α-cristobalite SiO2(101) with 4.9 single silanols per nm², band of the Si-O stretch of OH bonded to Si and Sn (one mode per cell) at the reacting site after the step Sn-O-H* + HfCl4 → Sn-O-HfCl3* + HCl (earlier: SnCl4 binds at O-H and loses Cl as HCl, then H2O replaces the grafted group's Cl with OH, releasing HCl (three times)), 1.6 nm² cell
functional: PBEsol
remark: not checked against measurements; the product may have lower forms; less sure, as it couples to atoms that were held; rough, from few k-points
infrared intensity per cell, sum of the two in-plane polarizations: 220 km/mol